Calculated properties

We ran HSE06-D3(BJ)//r2SCAN+rVV10 on the etch step (*O)3Hf(OH) + HF(g) → (*O)3HfF + H2O(g) (HF replacing OH; Hf in place of the reacting Si atom) on α-cristobalite SiO2(101) with 4.9 single silanols per nm² (1.63 nm² cell) (remark: not checked against measurements) and found that its reaction energy from separated reactants to separated products is -0.48 eV, its final-state energy relative to the separated reactants (products still adsorbed) is -1.17 eV and its energy required to desorb the volatile reaction product is 0.69 eV.
We ran RPBE//rev-vdW-DF2 on the reaction cyclo[CCHCH(O)CHCHCH]* → cyclo[CCCH(O)CHCHCH]* + H* on Mo(321) (remark: not checked against measurements) and found that its ΔE_rxn (species adsorbed separately) is -0.88 eV.
We ran RPBE//rev-vdW-DF2 on the reaction cyclo[C(CH2CH3)CH2CH2CHCH]* → EtCpH* + H* on Si-terminated NiSi2(111) (EtCpH: 1-ethylcyclopentadiene) (remark: not checked against measurements) and found that its ΔE_rxn (species adsorbed separately) is 0.45 eV.
When the reaction Hf(NMe2)4 → Hf(NMe2)3* + NMe2* (Hf(NMe2)4 = tetrakis(dimethylamido)hafnium) at a full inhibitor layer of thiophene (bound by thiophene → C4H4S*; 2.5 per nm²) on bare Ru(0001) slab (slab cell with a surface area of 1.57 nm²) is calculated with rev-vdW-DF2//r2SCAN+rVV10 (remark: not checked against measurements), the ΔE_rxn (separated reactants → adsorbed products) is -0.02 eV.
We ran r2SCAN+rVV10//rev-vdW-DF2 on dissociation of adsorbed SiF2I into adsorbed SiF2 and an adsorbed I atom on Si-terminated PtSi(011) (axes b < a < c) (remark: not checked against measurements) and found that its ΔE_rxn (species adsorbed separately) is -0.44 eV.
We ran rev-vdW-DF2 on the conversion of adsorbed CHCHCHCHCH and adsorbed oxygen into adsorbed CHCHCHCHC and adsorbed OH on W(110) (remark: not checked against measurements) and found that its ΔE_rxn (species adsorbed separately) is 0.71 eV.
When Rh(cyclo[C(CHCH3)CHCHCHCH])(cod)* → Rh(cod)* + cyclo[C(CHCH3)CHCHCHCH]* on Rh(111) (cod: 1,5-cyclooctadiene) is calculated with optB88-vdW//rev-vdW-DF2 (remark: this method puts whole depositions too far uphill), the ΔE_rxn (species adsorbed separately) is -0.70 eV.
When the etch step (*Si)2SiBr2 → the surface without it + SiBr2(g) (SiBr2 leaving; once the site has reacted with 1 HBr) on Si(111) with one Br on each top Si atom (A = 1.15 nm² per surface cell) is calculated with HSE06-D3(BJ)//r2SCAN+rVV10 (remark: r2SCAN+rVV10 missed its lab check on desorption; includes the strain of a crowded layer; other bonds change too), the E_rxn to the isolated products is 1.33 eV and the energy of the desorbed gaseous product relative to its adsorbed state is 0.65 eV.
When the dissociation of SiH2Br* into SiHBr* and H* on the Si-terminated TiSi(210) surface (lattice parameters b < c < a) is calculated with rev-vdW-DF2 (remark: not checked against measurements), the ΔE_rxn (species adsorbed separately) is 0.06 eV.
When the reaction Ti(CH3CH(CH3)O)3(NH3)* → Ti(CH3CH(CH3)O)3(NH2)* + H* on N/Ti-terminated TiN(100) is calculated with rev-vdW-DF2 (remark: this method puts whole depositions too far uphill), the ΔE_rxn (species adsorbed separately) is -0.72 eV.
We ran optB88-vdW//rev-vdW-DF2 on the reaction Ti(cyclo[CCHCHCHCH])Cl3* → TiCl3* + cyclo[CCHCHCHCH]* on Si-terminated C54-TiSi2(111) (remark: this method puts whole depositions too far uphill; the surface itself rearranges) and found that its ΔE_rxn (species adsorbed separately) is 0.39 eV.
When the reaction SiH2CH2CHCH2* → SiHCH2CHCH2* + H* on Si-terminated CoSi2(111) is calculated with optB88-vdW//rev-vdW-DF2 (remark: not checked against measurements), the ΔE_rxn (species adsorbed separately) is -0.21 eV.
We ran rev-vdW-DF2 on the reaction Ru(tmm)(CO)* → Ru(tmm)* + CO* on Al-terminated RuAl(100) (tmm: trimethylenemethane) (remark: this method puts whole depositions too far uphill) and found that its ΔE_rxn (species adsorbed separately) is 1.40 eV.
We ran RPBE//rev-vdW-DF2 on dissociation of adsorbed HCN into adsorbed CN and an adsorbed H atom on Si-terminated IrSi(011) (axes b < a < c) (remark: not checked against measurements) and found that its ΔE_rxn (species adsorbed separately) is 0.10 eV.
We ran optB88-vdW//rev-vdW-DF2 on the reaction Al(CH3CH(CH2)CH3)2(EtCp)* → Al(CH3CH(CH2)CH3)(EtCp)* + CH3CH(CH2)CH3* on Al/Ir-terminated IrAl(110) (remark: this method puts whole depositions too far uphill) and found that its ΔE_rxn (species adsorbed separately) is -0.42 eV.
When the reaction cyclo[CH(SiH3)CHCHCHCH]* → cyclo[CH(SiH2)CHCHCHCH]* + H* on Si-terminated hexagonal MoSi2(10-11) is calculated with optB88-vdW//rev-vdW-DF2 (remark: not checked against measurements), the ΔE_rxn (species adsorbed separately) is -0.75 eV.